Calculated properties

Compound, Symmetry, Method, PBEsol orientation-averaged coefficient of linear thermal expansion α at 300 K in the full quasiharmonic approximation [ppm/K]
hexagonal Ta2NbN3, P-62m, "PBEsol, fully quasi-harmonic", 4.3